First-principles data

Compound; Symmetry; System; Theory; Remark; Result
amorphous In-Ga-Zn oxide (In:Ga:Zn = 2:1:1); -; Ga atom (bonded to 4 O at 1.84 to 1.89 Å), defect-free, quenched sample 1; HSE06 on r2SCAN geometries; "such values missed their lab check; a learned potential made the glass"; ⁷¹Ga C_Q 21.7 MHz
gas-phase reaction ZnClBr → ZnBr + Cl; -; -; a collision-limit estimate on PBE0-D3(BJ); not checked against measurements; "upper-bound log10 k(p→∞) at 200 °C, with k in s⁻¹ -29.4; upper-bound log10 k(p→∞) at 300 °C, with k in s⁻¹ -21.4; upper-bound log10 k(p→∞) at 400 °C, with k in s⁻¹ -15.7"
vacancy of Pb paired with a vacancy of O at the 180° domain wall on (100) in tetragonal PbTiO3; -; SrTiO3-clamped a and b, pair at (0, 0, 0) and (-0.5, -0.5, 0) of nonpolar parent cell, total charge 0, DW area 65 Å²/pair, moving DW kept flat; PBEsol on r2SCAN+rVV10 geometries; not checked against measurements; domain-wall motion barrier without the defect, for the same wall area 0.317 eV
the gas-phase ion-pair formation e⁻ + TaF5(OH2) → TaF5⁻ + H2O⁺ + e⁻; -; -; ωB97M-V//ωB97X-D3(BJ); not checked against measurements; reaction threshold energy from thermochemistry at 0 K 12.20 eV
CuAl2 (copper dialuminide); I4/mcm; freestanding (100) thin film (t = 2.9 nm), 29 atomic planes thick, aluminum outermost on each side, initially 1.09 Å from the aluminum plane beneath, conduction along [001] at 300 K; r2SCAN; not checked against measurements; "G_ball/W (ΔE_F = -0.2 eV) 32.8 G₀/nm; G_ball/W (ΔE_F = -0.1 eV) 32.5 G₀/nm; G_ball/W (ΔE_F = +0.1 eV) 31.6 G₀/nm; G_ball/W (ΔE_F = +0.2 eV) 32.3 G₀/nm"
amorphous InZnO_x (In/Zn = 1/1); -; "O atom (bonded to 2 In and 2 Zn; 1.68 Å from the defect) at interstitial H (charge +1; as a hydroxyl; nearest metals In at 2.6 Å, Zn at 2.6 Å, In at 2.7 Å, In at 2.9 Å and In at 3.0 Å)"; HSE06 on r2SCAN geometries; "such values missed their lab check; a learned potential made the glass; includes a lasting rearrangement of the glass"; ¹⁷O quadrupolar coupling constant C_Q -3.10 MHz
bare Mo(110) surface; -; "reaction MoOCl4 → MoOCl3* + Cl* at a full inhibitor layer of aniline (bound by aniline → C6H6N* + ½ H2; 2.6 per nm²), cell footprint 1.54 nm²"; rev-vdW-DF2//r2SCAN+rVV10; "not checked against measurements; the inhibitors move aside, over an unknown barrier"; ΔE, separated reactants → adsorbed products -1.36 eV
bare Co(0001) surface; -; "reaction MoO2Cl2 → MoO2Cl* + Cl* at a full inhibitor layer of acetic acid (bound by AcOH → C2H3O2* + ½ H2; 6.8 per nm²), less one molecule per cell,, 1.47 nm² supercell, gas pressure 10 Pa"; transition-state theory on optB88-vdW//r2SCAN+rVV10; "not checked against measurements; the inhibitors move aside, over an unknown barrier; the product can fall back, so it assumes a further step that takes 1 s; with estimated vibrations"; "log₁₀ of the net reaction rate per surface site (s⁻¹) at 250 °C, side reactions ignored -0.6; log₁₀ of the net reaction rate per surface site (s⁻¹) at 400 °C, side reactions ignored -3.4; log₁₀ of the net reaction rate per surface site (s⁻¹) at 550 °C, side reactions ignored -5.2"
rutile SnO2; P42/mnm; C on Sn's site, neutral, C relaxed off the site, like an interstitial beside a vacancy, 1e20 defects/cm³, averaged over directions; HSE06 (partly with r2SCAN force constants) + T-matrix and Boltzmann transport; the same calculation in r2SCAN missed its lab check; "k_L (T = 300 K, boundary scattering length 20 nm) 8.38 W/m-K; k_L (T = 300 K, boundary scattering length 100 nm) 12.6 W/m-K; k_L (T = 300 K, boundary scattering length 1000 nm) 17.8 W/m-K"
the reaction cyclo[C(CH2CH3)CH2CH2CHCH]* → EtCpH* + H* on Ni(111); -; EtCpH: 1-ethylcyclopentadiene; rev-vdW-DF2; this method missed its lab check; E_TS − E_IS, with the adsorbed reactant as initial state 0.35 eV
alpha-alumina; -; H interstitial, N_defect = 1e20 cm^-3, charge state +1, free-carrier scattering omitted; HSE06 (partly with r2SCAN force constants) + T-matrix and Boltzmann transport; "the same calculation in r2SCAN missed its lab check on dopants that give free carriers; the defect's scattering is probably a little low"; "avg. phonon-defect relaxation rate 1/τ_def (f = 2 THz) 0.18 ns⁻¹; avg. phonon-defect relaxation rate 1/τ_def (f = 3 THz) 1.0 ns⁻¹; avg. phonon-defect relaxation rate 1/τ_def (f = 4 THz) 4.1 ns⁻¹; avg. phonon-defect relaxation rate 1/τ_def (f = 6 THz) 43 ns⁻¹; avg. phonon-defect relaxation rate 1/τ_def (f = 8 THz) 61 ns⁻¹; avg. phonon-defect relaxation rate 1/τ_def (f = 12 THz) 92 ns⁻¹"
surface step CH3CH2C(O)CHCCHC* + O* → CH3CHC(O)CHCCHC* + OH* on the (0001) face of ruthenium; -; -; RPBE//rev-vdW-DF2; the barrier may be too low, as DFT didn't follow the whole path; activation barrier with respect to the separately adsorbed reactants 1.17 eV
interstitial H at the B20 CoSi(001)/Ti-terminated TiN(111) interface; -; solute coverage 1 atom per 1.15 nm², 6:15 coincidence cell, 0° rotation, TiN strained 1.5% and -2.4%; RPBE; "not checked against measurements; an idealized interface, with no sites tried inside the TiN; the interface was relaxed in a higher electronic state"; minimum segregation energy over all sites, referenced to an interstitial site in bulk CoSi (negative = attractive) -0.99 eV
gas-phase DEA reaction CoFCl + e⁻ → CoCl⁻ + F; -; -; ωB97M-V//ωB97X-D3(BJ); not checked against measurements; reaction threshold energy from thermochemistry at 0 K 3.61 eV
near-interface Si dangling bond backed by three N, Si3N4 on the polar faces of Al0.25Ga0.75N; -; 5.1 Å into the amorphous Si3N4 from interface 2, the N face, (000-1), of Al0.25Ga0.75N against Si3N4, total charge 0, reaction: Si-H + H′2 → Si-H′ + HH′; RPBE + transition-state theory with a kT/h prefactor; "one path at one site in one model; the products have a lower arrangement; not checked against measurements"; "log10(k_reverse [s⁻¹]) at 125 °C, incl. ZPE 7.7; log10(k_reverse [s⁻¹]) at 400 °C, incl. ZPE 10.1"
gaseous RuCl⁺; -; quintet, cation of: ruthenium monochloride; ωB97X-D3(BJ); -; "net atomic charge of ruthenium in the Hirshfeld scheme 0.98 e; net atomic charge of chlorine in the Hirshfeld scheme 0.02 e; spin population (Hirshfeld) of the ruthenium atom 3.48; spin population (Hirshfeld) of the chlorine atom 0.52"